## ZrNBr (Pmmn)
LDA (VWN) results
reciprocal of the direction-averaged inverse hole effective mass: 0.681 m_0

## ZnSnO₃ (R3c)
TASK results
reciprocal of the direction-averaged inverse hole effective mass: 2.292 m_0

## CdF2, sheet, +1.6% uniaxial strain along a shortest lattice vector
r²SCAN results
remark: doubtful
reciprocal of the direction-averaged inverse hole effective mass: 1.984 m_0

## HfZrTi₂O₈ (C222), +4.5% biaxial (001) strain at constant perpendicular cell length
PW91 results
remark: doubtful
reciprocal of the direction-averaged inverse hole effective mass: 3.685 m_0

## InVO₄ (Cmmm)
PBE results
reciprocal of the direction-averaged inverse hole effective mass: 2.066 m_0

## Ta₂O₅ (Pmmn)
PBEsol results
reciprocal of the direction-averaged inverse hole effective mass: 2.141 m_0

## Sr2HfTiO6 (I4/m)
PBE results
remark: doubtful
reciprocal of the direction-averaged inverse hole effective mass: 1.871 m_0

## W₂S₃Te (Pmc2₁)
PBE results
reciprocal of the direction-averaged inverse hole effective mass: 0.802 m_0

## Ga₃AlN₄ (Cm), +3% [001] uniaxial strain
PBEsol results
reciprocal of the direction-averaged inverse hole effective mass: 0.553 m_0
total energy per atom referenced to zero strain: 8.993 meV/atom
uniaxial stress (+ tensile, − compressive): 8.780 GPa

## CdZn₇Te₈ (R3m), (0001) in-plane biaxial strain of +2%
PBE results
reciprocal of the direction-averaged inverse hole effective mass: 0.222 m_0
total energy per atom referenced to zero strain: 5.985 meV/atom
mean in-plane stress σ_∥ (positive = tensile): 1.610 GPa

## Sn₂SSe (Pmn2₁)
rev-vdW-DF2 results
reciprocal of the direction-averaged inverse hole effective mass: 0.252 m_0

## ScAl5N6 (R3)
PBEsol results
remark: doubtful
reciprocal of the direction-averaged inverse hole effective mass: 0.766 m_0

## Ca₂AsBr (P-6m2)
optB88-vdW results
reciprocal of the direction-averaged inverse hole effective mass: 0.844 m_0
Voigt–Reuss–Hill shear modulus: 10.28 GPa
E_VRH: 27.96 GPa
Voigt-Reuss-Hill Poisson ratio ν_VRH: 0.359

## KNaZn₂F₆ (Fm-3m)
PW91 results
remark: doubtful
reciprocal of the direction-averaged inverse hole effective mass: 1.138 m_0

## Ca2PbBr6 (P-3m1)
LAK results
reciprocal of the direction-averaged inverse hole effective mass: 0.975 m_0

## B₃Sb₂As (Imm2)
PBEsol results
reciprocal of the direction-averaged inverse hole effective mass: 0.217 m_0

## Sc₃InN₄ (Cmmm), (001) in-plane biaxial strain of +1.2%
PBEsol results
reciprocal of the direction-averaged inverse hole effective mass: 0.363 m_0
total energy per atom referenced to zero strain: 4.513 meV/atom
mean in-plane stress σ_∥ (positive = tensile): 5.175 GPa

## Ga₅AlAs₆ (P3m1), +1.6% [1-100] uniaxial strain
GLLB-SC results
reciprocal of the direction-averaged inverse hole effective mass: 0.081 m_0

## Ca₃HfZr₂O₉ (Cmmm)
PBE results
remark: doubtful
reciprocal of the direction-averaged inverse hole effective mass: 1.346 m_0

## MgZnO₂ (P-3m1)
r²SCAN results
reciprocal of the direction-averaged inverse hole effective mass: 1.310 m_0

## tetragonal SrTiO₃ (I4/mcm), (001) in-plane biaxial strain of -2%
GLLB-SC results
remark: doubtful
reciprocal of the direction-averaged inverse hole effective mass: 2.061 m_0

## LaTaO₄ (P4/mmm), constrained to the LuTaO₄ lattice
rSCAN results
reciprocal of the direction-averaged inverse hole effective mass: 1.066 m_0

## Ba₄CaSn₅O₁₅ (P4/mmm)
PBEsol results
reciprocal of the direction-averaged inverse hole effective mass: 1.195 m_0

## Sb₄GaVO₁₀ (Cm), (001) in-plane biaxial strain of -0.8%
PBE results
remark: doubtful
reciprocal of the direction-averaged inverse hole effective mass: 3.012 m_0